First-principles data

Q: What does RPBE on r²SCAN+rVV10 geometries give for the short-circuited ZrN(111)/wz-Al<sub>0.67</sub>Sc<sub>0.33</sub>N(0001)/ZrN(111) heterostructure with each electrode terminated by its Zr plane (ferroelectric: 8 cation layers, single domain, ordering: zigzag minority-cation chains, electrodes: rock-salt ZrN strained to the ferroelectric, interfaces: abrupt) (remark: the same calculation in HSE06 missed its lab check; a band edge may be pinned at the Fermi level)?
A: The electron injection barrier at the electrode from which the polarization points away is 0.70 eV, the electron SBH at the interface on the head side of the polarization vector is 0.29 eV, the p-type SBH (polarization away from the interface) is 2.16 eV and the hole SBH at the interface on the head side of the polarization vector is 2.57 eV.

Q: What does PBEsol with a finer k-mesh on r²SCAN+rVV10 geometries give for a shorted capacitor of polar (Pca21) Hf0.5Zr0.5O2 (001) between Mo(110) electrodes (8 cation planes thick, ordered alloy, bcc Mo strained to fit the film, abrupt single-domain model, polarization counted from cubic fluorite, with 1/6 O added for each outermost cation at its top interface, polarized away from the top interface) (remark: the same calculation in HSE06 missed its lab check)?
A: The electron injection barrier at the electrode from which the polarization points away is 1.23 eV, the electron SBH at the interface on the head side of the polarization vector is 1.31 eV, the p-type SBH (polarization away from the interface) is 2.80 eV and the hole SBH at the interface on the head side of the polarization vector is 2.73 eV.

Q: What does LDA on r²SCAN+rVV10 geometries give for an MFM capacitor of tetragonal (P4mm) BaTiO<sub>3</sub> (001) with its TiN(001) top and bottom electrodes shorted (17 cation planes thick, ending in BaO, rock-salt TiN strained to fit the film, abrupt single-domain model) (remark: the same calculation in HSE06 missed its lab check; the electrode is strained by up to 6.1%; carriers spilled into the film in r2SCAN+rVV10, so barriers and fields reflect a pinned band edge, not the interface)?
A: The electron injection barrier at the electrode from which the polarization points away is -0.50 eV, the electron SBH at the interface on the head side of the polarization vector is -0.02 eV, the p-type SBH (polarization away from the interface) is 2.28 eV and the hole SBH at the interface on the head side of the polarization vector is 1.80 eV.

Q: What does PBEsol with a finer k-mesh on r²SCAN+rVV10 geometries give for the short-circuited TiN(111)/wz-Al<sub>0.67</sub>Sc<sub>0.33</sub>N(0001)/TiN(111) heterostructure with each electrode terminated by its Ti plane (8 cation planes thick, ordered alloy with zigzag chains of the rarer cation, at +1% biaxial strain, rock-salt TiN strained to fit the film, abrupt single-domain model) (remark: the same calculation in HSE06 missed its lab check)?
A: The electron injection barrier at the electrode from which the polarization points away is 0.45 eV, the electron SBH at the interface on the head side of the polarization vector is 1.38 eV, the p-type SBH (polarization away from the interface) is 2.37 eV and the hole SBH at the interface on the head side of the polarization vector is 1.43 eV.

Task: estimate the PBEsol on r²SCAN+rVV10 geometries result for (111)-oriented polar orthorhombic Hf<sub>0.5</sub>Zr<sub>0.5</sub>O<sub>2</sub> (space group Pca2_1) between short-circuited (0001)-oriented ruthenium electrodes (6 cation planes thick, ordered alloy, hcp Ru strained to fit the film, abrupt single-domain model, polarization counted from cubic fluorite, with W in place of all the outermost cations and 1 O added for each outermost cation at its top interface, polarized away from the top interface) (remark: the same calculation in HSE06 missed its lab check; the film became distorted at an interface).
Answer: electron injection barrier at the electrode from which the polarization points away 1.51 eV, electron SBH at the interface on the head side of the polarization vector 1.71 eV, p-type SBH (polarization away from the interface) 2.45 eV and hole SBH at the interface on the head side of the polarization vector 2.25 eV

Task: estimate the PBEsol with a finer k-mesh on r²SCAN+rVV10 geometries result for (001)-oriented polar orthorhombic Hf<sub>0.5</sub>Zr<sub>0.5</sub>O<sub>2</sub> (space group Pca2_1) between short-circuited (110)-oriented niobium electrodes (thickness 8 cation planes, chemically ordered alloy, bcc-Nb strained in plane to the ferroelectric, atomically sharp interfaces, monodomain, polarization with respect to the cubic fluorite phase) (remark: the same calculation in HSE06 missed its lab check).
Answer: electron injection barrier at the electrode from which the polarization points away 0.94 eV, electron SBH at the interface on the head side of the polarization vector 0.74 eV, p-type SBH (polarization away from the interface) 3.12 eV and hole SBH at the interface on the head side of the polarization vector 3.32 eV

Q: What does LDA on r²SCAN+rVV10 geometries give for a tetragonal PbZr<sub>0.5</sub>Ti<sub>0.5</sub>O<sub>3</sub>(001) film (space group P4mm) between two short-circuited NiO<sub>2</sub>-terminated LaNiO<sub>3</sub>(001) electrodes (17 cation planes thick, ending in PbO, ordered alloy, cubic perovskite LaNiO3 strained to fit the film, abrupt single-domain model) (remark: the same calculation in HSE06 missed its lab check; the electrode is strained by up to 5.1%; sensitive to spin; carriers spilled into the film in r2SCAN+rVV10, so barriers and fields reflect a pinned band edge, not the interface)?
A: The electron injection barrier at the electrode from which the polarization points away is 2.54 eV, the electron SBH at the interface on the head side of the polarization vector is 1.51 eV, the p-type SBH (polarization away from the interface) is -0.19 eV and the hole SBH at the interface on the head side of the polarization vector is 0.84 eV.

Task: estimate the RPBE on r²SCAN+rVV10 geometries result for a wurtzite GaN(0001) thin film sandwiched between RuAl(110) electrodes under short-circuit conditions (8 cation layers thick, CsCl-type RuAl strained to match the film, abrupt interfaces, single domain) (remark: the same calculation in HSE06 missed its lab check; the electrode is strained by up to 7.6%; in GaN, electron barriers came out too high and hole barriers too low).
Answer: electron injection barrier at the electrode from which the polarization points away 0.71 eV, electron SBH at the interface on the head side of the polarization vector 1.09 eV, p-type SBH (polarization away from the interface) 1.31 eV and hole SBH at the interface on the head side of the polarization vector 0.93 eV

Task: estimate the PBEsol on r²SCAN+rVV10 geometries result for the short-circuited TaC(111)/wz-Al<sub>0.67</sub>Sc<sub>0.33</sub>N(0001)/TaC(111) heterostructure with each electrode terminated by its Ta plane (ferroelectric: 8 cation layers, single domain, ordering: zigzag minority-cation chains, electrodes: rock-salt TaC strained to the ferroelectric, interfaces: abrupt) (remark: the same calculation in HSE06 missed its lab check; carriers spilled into the film in r2SCAN+rVV10, so barriers and fields reflect a pinned band edge, not the interface).
Answer: electron injection barrier at the electrode from which the polarization points away 0.68 eV, electron SBH at the interface on the head side of the polarization vector -0.43 eV, p-type SBH (polarization away from the interface) 1.75 eV and hole SBH at the interface on the head side of the polarization vector 2.87 eV

Task: estimate the RPBE on r²SCAN+rVV10 geometries result for a shorted MIM capacitor with W(110) electrodes and a tetragonal (P42/nmc) HfO<sub>2</sub>(100) dielectric (8 cation planes thick, clamped to the polar phase's lattice, pseudocubic indices, fourfold axis in the plane along the polar phase's long axis, bcc W strained to fit the film, abrupt single-domain model) (remark: the same calculation in HSE06 missed its lab check).
Answer: mean electron SBH of the two contacts 1.31 eV and E<sub>F</sub> − E<sub>VBM</sub> (mean of both interfaces) 3.44 eV

Q: What does HSE06 band edges on the r²SCAN+rVV10 line-up give for an MFM capacitor of tetragonal (P4mm) KNbO<sub>3</sub> (001) with its TiC(001) top and bottom electrodes shorted (16 cation planes thick, ending in NbO2 below and KO above, rock-salt TiC strained to fit the film, abrupt single-domain model, polarized away from the top interface) (remark: this method missed its lab check; the electrode is strained by up to 8.1%; sensitive to the k-mesh; carriers spilled into the film in r2SCAN+rVV10, so barriers and fields reflect a pinned band edge, not the interface)?
A: The electron injection barrier at the electrode from which the polarization points away is 0.42 eV, the electron SBH at the interface on the head side of the polarization vector is -0.26 eV, the p-type SBH (polarization away from the interface) is 2.48 eV and the hole SBH at the interface on the head side of the polarization vector is 3.16 eV.

Q: What does r²SCAN+rVV10 give for a shorted capacitor of tetragonal (P4mm) PbTiO3 (001) between Pt(001) electrodes (13 cation planes thick, ending in PbO, fcc Pt strained to fit the film, abrupt single-domain model) (remark: the same calculation in HSE06 missed its lab check)?
A: The electron injection barrier at the electrode from which the polarization points away is 1.27 eV, the electron SBH at the interface on the head side of the polarization vector is 0.92 eV, the p-type SBH (polarization away from the interface) is 0.77 eV and the hole SBH at the interface on the head side of the polarization vector is 1.12 eV.